Computed values

According to r2SCAN meta-GGA, TiMnRh<sub>2</sub> [No. 123] (remark: not the ground state; doubtful: it relaxed to a cell whose proportions differ from the given one's by over 8%) has a magnetic moment per atom of 1.21 μB/atom. According to SevenNet-l3i5 (machine-learned potential), Sc<sub>3</sub>Ni<sub>2</sub>Si<sub>4</sub> [No. 12] has an incompressibility of 128 GPa.